Computed values

WC gives a two-dimensional structure of Ga2In2Se3Te (biaxially strained in plane by +3%) (remark: doubtful) an ionization energy of 5.32 eV.

r²SCAN predicts that AlTiAs (No. 43) ((001)-plane biaxial strain: +1.2%) has a volume per atom of 16.0 Å^3/atom.

PET-OMat-S (machine-learned potential) predicts that ZnMg5O6 (No. 65) ((001)-plane biaxial strain: +1%) has an E_strain of 1.638 meV atom⁻¹ and an average of the two in-plane principal stresses (tension taken as positive) of 2.639 GPa.

GGA-PBE predicts that NiCoSi2P2 (No. 160) has a computed energy band gap of 0.00 eV.